{"formula": "hydroxylated low-cristobalite SiO2(101) with 4.9 non-geminal silanols per nm²", "case": "etch step (*O)2SiF2 + HCl(g) + H2O(g) → (*O)SiClF2 + *OH + H2O(g) (HCl breaking the Si-O back bond, with H2O as the proton's relay; once the site has reacted with 1 HF), lateral cell area of 1.63 nm²", "xc": "r2SCAN+rVV10", "remark": "this method missed its lab check on barriers; a higher saddle may lie on the way; the saddle covers only a later part of the step; the saddle covers only part of the step", "activation barrier from the start of the path [eV]": 1.01, "E_TS − E_separated reactants [eV]": -0.02, "barrier for the reverse step, starting from the adsorbed products [eV]": 0.36}
{"formula": "hydroxylated (0001) surface of α-Al2O3 at a bridging OH coverage of 15.3 nm⁻²", "case": "band of the O-H stretch of weakly hydrogen-bonded OH bonded to two Al (2 modes per cell) at the reacting site after the step O-H* + O-MoF5* → (O)2MoF4* + HF (earlier: MoF6 binds at O-H and loses F as HF), lateral cell size 1.4 nm²", "xc": "r2SCAN+rVV10", "remark": "such values missed their lab check in r2SCAN+rVV10; the product may have lower forms; rough for a hydrogen-bonded group", "Morse-estimated fundamental ν_01 [cm⁻¹]": 3607}